Simulation summary

We ran DFT (r2SCAN) on hexagonal TiNbNi$_6$ in P$\bar{6}$m2 and found that its absorptive part ε$_2$ of the interband dielectric function averaged from 800 to 2500 nm is 33.

We ran r2SCAN with spin–orbit coupling on triclinic C$_{13}$H$_8$BrNO$_3$S in P$\bar{1}$ and found that its hole-band spin splitting is 0.00 meV, its spin-splitting parameter α of the valence band is 0.00 eV Å, its conduction-band spin splitting is 0.00 meV and its CB spin-splitting coefficient α is 0.00 eV Å.